We ran DFT-HSE06 on theta-Al2O3 and found that its theoretical largest energy gap near the Fermi level is 6.584 eV and its theoretical HOMO-LUMO gap is 6.584 eV. In experiments on Al2O3 (C2/m), the band gap is 7.4 eV (θ).